Simulation summary

| Crystal | Space group | Theory | Phonon contribution to the basal-plane electrical resistivity at 300 K [μΩ-cm] | e-ph resistivity at 300 K (I ∥ c) [μΩ-cm] | λ | Electron mean free path λ (300 K) [nm] |
|---|---|---|---|---|---|---|
| Y3Ru2Au intermetallic | P4/mmm, tetragonal | DFT (PBEsol) | 13.89 | 7.774 | 0.192 | 15.46 |